Simulation summary

With HSE06, we obtain for Si substituting for Sb in BiSbTe (space group Pnma) (1 in 8) a calculated E_gap (HOMO-LUMO) of 0.000 eV.
Calculations on Si-site Al (AlSi) in K₂SiP₂ (space group Ibam) (1-in-6 replacement) with HSE06 yield a calculated E_gap (HOMO-LUMO) of 0.000 eV.
Calculations on Ga-site Pb (PbGa) in AgZnGaTe₃ (space group Cm) (doped with 25% lead) with PBEsol yield a calculated E_gap (HOMO-LUMO) of 0.000 eV.
With HSE06, we obtain for a neutral Ta vacancy (VTa) (site 2 of 2) in ordered Ta₀.₅Nb₀.₅P (space group C2) (36 atoms/cell) a calculated E_gap (HOMO-LUMO) of 0.000 eV.